Simulation summary

Compound & Symmetry & System & Functional & Remark & Result \\
\hline
Mg$_{5}$ZnO$_{6}$ & Pmmm, orthorhombic & Cl-for-O substitution (ClO) (site 3 of 4), 1/24 substitution & r2SCAN meta-GGA & - & a 3.024 Å; b 4.253 Å; c-axis length 9.104 Å; ⟨d⟩ from the doped site to its 6 NNs 2.350 Å; volume change per atom 4.654 % \\
Ba2Zn & I4/mmm & (110) surface, 5.7 Å film & DFT-LDA & doubtful: it includes the strain energy of another functional's geometry & surface formation energy 0.66 J/m² \\
cotunnite HfO$_{2}$ & Pnma, orthorhombic & Na-for-Hf substitution (NaHf), 1/8 substitution & DFT (PBEsol) & - & substitution energy E$_{sub}$ 10.84 eV \\
TiWB2 & Pmc21 & (010) surface, 13.4 Å film & HSE06 hybrid DFT & - & average DOS within approximately ±0.2 eV of the Fermi level 0.261 states/eV per atom \\
Na3TeH & Pm-3m & - & PBEsol+D3(BJ) & - & longitudinal wave velocity of the polycrystalline aggregate 4.194 km/s; polycrystalline transverse sound velocity 2.596 km/s; Debye temperature Θ$_{D}$ from the average sound velocity 316.9 K \\
In$_{2}$Te & C2/m, monoclinic & (1 1 0) face, 8.2 Å slab & mBEEF & - & electron affinity 4.41 eV \\
TiRuTaVO$_{8}$ & Imm2, orthorhombic & - & DFT-LDA & - & average DOS within approximately ±0.4 eV of the Fermi level 0.402 states/eV per atom; spin polarization near the Fermi level 20.15 %; maximum local spin moment 0.310 μ_B \\
Zn$_{2}$OSe & I$\bar{4}$2d, tetragonal & - & DFT (PBEsol) & - & lowest ω$_{opt}$(Γ) (< 0 if imaginary) 81.04 cm-1 \\